Computed values

monoclinic AuSb5Ti10 in C2, neutral Sb vacancy (next to 2 Au and 8 Ti), 32-atom cell, chemical potentials of the pure elements by HSE06 (remark: doubtful: it includes the strain energy of another functional's geometry) → defect formation enthalpy ΔHf 3.5 eV
Sc5Se4 in I4/m, neutral Se vacancy, 27-atom cell, Sc-rich by GGA-PBEsol → defect formation enthalpy ΔHf 1.4 eV
hexagonal GaMgPt2 in P63/mmc, neutral Mg-on-Ga antisite defect, 32-atom cell, chemical potentials of the pure elements by PET-OMAD-S (machine-learned potential) → defect formation enthalpy ΔHf 0.3 eV
cubic AgAuSn in F-43m, neutral Sn-on-Ag antisite defect, 24-atom cell, chemical potentials of the pure elements by HSE06 (remark: doubtful: it includes the strain energy of another functional's geometry) → defect formation enthalpy ΔHf -0.3 eV
tetragonal La2Pt2Y in P4/mbm, neutral Y-on-Pt antisite defect, 30-atom cell, chemical potentials of the pure elements by vdW-DF-cx (remark: doubtful: it includes the strain energy of another functional's geometry) → defect formation enthalpy ΔHf 3.5 eV
rhombohedral Al5In3P8 in R3m, neutral P vacancy (site 6 of 8), 48-atom cell, chemical potentials of the pure elements by PET-OMat-S (machine-learned potential) → defect formation enthalpy ΔHf 3.9 eV
monoclinic Nb2PdS6 in C2/m, neutral Pd-on-S antisite defect (site 2 of 3), 27-atom cell, chemical potentials of the pure elements by HSE06 (remark: doubtful: it includes the strain energy of another functional's geometry) → defect formation enthalpy ΔHf 1.4 eV
tetragonal BN4Zr5 in I4/m, neutral Zr vacancy (next to 1 B and 5 N), 30-atom cell, chemical potentials of the pure elements by LDA (remark: doubtful: it includes the strain energy of another functional's geometry) → defect formation enthalpy ΔHf 5.2 eV
tetragonal AuBaGe2In in I4mm, neutral Ge vacancy, 25-atom cell, chemical potentials of the pure elements by r²SCAN → defect formation enthalpy ΔHf 0.6 eV
hexagonal SSc2Te in P63/mmc, neutral Sc vacancy, 32-atom cell, chemical potentials of the pure elements by MACE-MPA-0 (machine-learned potential) → defect formation enthalpy ΔHf 1.3 eV
trigonal MoS8TiW2 in P3m1, neutral W-on-Ti antisite defect, 48-atom cell, chemical potentials of the pure elements by r2SCAN+D3(BJ) → defect formation enthalpy ΔHf 1.9 eV
cubic MnNi4Pd in F-43m, neutral Pd vacancy, 24-atom cell, chemical potentials of the pure elements by MACE-MPA-0 (machine-learned potential) → defect formation enthalpy ΔHf 2.0 eV
CaAu2GaAl in P4/nmm, neutral Al vacancy, 30-atom cell, from the pure elements by GGA-PBEsol → defect formation enthalpy ΔHf 1.8 eV
rhombohedral N5Ti2VZr2 in R-3m, neutral vanadium vacancy, 40-atom cell, chemical potentials of the pure elements by r²SCAN (remark: doubtful) → defect formation enthalpy ΔHf 1.8 eV
hexagonal BaPtTe in P63/mmc, neutral Ba vacancy, 24-atom cell, chemical potentials of the pure elements by GGA-PBEsol (remark: doubtful) → defect formation enthalpy ΔHf 3.6 eV
FeIrRhPd in P4mm, neutral Ir-on-Rh antisite, 32-atom cell, from the pure elements by LDA (remark: doubtful: it includes the strain energy of another functional's geometry) → defect formation enthalpy ΔHf 0.1 eV
tetragonal Al4PdY5 in P4/mmm, neutral Y vacancy (site 1 of 3), 40-atom cell, chemical potentials of the pure elements by HSE06 (remark: doubtful: it includes the strain energy of another functional's geometry) → defect formation enthalpy ΔHf 1.6 eV
Au2Ag in Pnma, neutral Au-on-Ag antisite, 24-atom cell, Au-rich by r²SCAN → defect formation enthalpy ΔHf -0.1 eV
SnGe3 in P3m1, neutral Sn-on-Ge antisite (site 5 of 6), 32-atom cell, Sn-rich by r2SCAN+rVV10 (remark: doubtful: it includes the strain energy of another functional's geometry) → defect formation enthalpy ΔHf 0.2 eV
AuRhO2 in P63/mmc, neutral O interstitial, 32-atom cell, from the pure elements by SevenNet-l3i5+D3(BJ) (machine-learned potential) → defect formation enthalpy ΔHf 0.2 eV
Ta2Se3Te in P-6m2, neutral O interstitial, 36-atom cell, from the pure elements by r2SCAN+D3(BJ) (remark: doubtful: the cells may differ in a second way, such as a distortion that only some of them made, so their differences needn't come from the stated change) → defect formation enthalpy ΔHf -2.4 eV
tetragonal Al4Au3MgSr2 in P-4m2, neutral Au-on-Al antisite defect (site 2 of 3), 30-atom cell, chemical potentials of the pure elements by LDA (remark: doubtful: it includes the strain energy of another functional's geometry) → defect formation enthalpy ΔHf 0.6 eV
tetragonal Cu4In2MgTi in P4/mmm, neutral In-on-Cu antisite defect, 32-atom cell, chemical potentials of the pure elements by r²SCAN → defect formation enthalpy ΔHf 1.2 eV
tetragonal CHf2InTi in P4/mmm, neutral Ti-on-In antisite defect, 30-atom cell, chemical potentials of the pure elements by HSE06 (remark: doubtful: it includes the strain energy of another functional's geometry) → defect formation enthalpy ΔHf 0.6 eV
monoclinic CdTe5Zn4 in Cm, neutral Te self-interstitial, 30-atom cell, chemical potentials of the pure elements by r2SCAN+D4 (remark: doubtful: it includes the strain energy of another functional's geometry) → defect formation enthalpy ΔHf 2.3 eV
rhombohedral AgF6Na2Tl in R3, neutral Tl-on-Na antisite defect (site 2 of 2), 30-atom cell, chemical potentials of the pure elements by PBEsol+D3 (remark: doubtful: it includes the strain energy of another functional's geometry) → defect formation enthalpy ΔHf 2.2 eV
tetragonal GaPdRuZr in I-4m2, neutral Ru-on-Pd antisite defect, 32-atom cell, chemical potentials of the pure elements by SCAN+rVV10 (remark: doubtful: it includes the strain energy of another functional's geometry) → defect formation enthalpy ΔHf 0.3 eV
CuAlSeTe in I212121, neutral Te vacancy, 32-atom cell, from the pure elements by r2SCAN+SOC (remark: doubtful: it includes the strain energy of another functional's geometry) → defect formation enthalpy ΔHf 3.1 eV
InGaAl2P4 in R3m, neutral P vacancy (next to 1 Al and 3 In), 32-atom cell, from the pure elements by PET-OMat-S (machine-learned potential) → defect formation enthalpy ΔHf 1.9 eV
tetragonal In2IrRh in P4/mmm, neutral In-on-Rh antisite defect, 32-atom cell, chemical potentials of the pure elements by r²SCAN → defect formation enthalpy ΔHf 2.6 eV
tetragonal Al2Ga2InP5 in I-4m2, neutral interstitial Cu atom, 30-atom cell, chemical potentials of the pure elements by GGA-PBEsol → defect formation enthalpy ΔHf 1.7 eV
ZnAl in P4/nmm, neutral O interstitial, 32-atom cell, Al-rich by r²SCAN (remark: doubtful) → defect formation enthalpy ΔHf -3.7 eV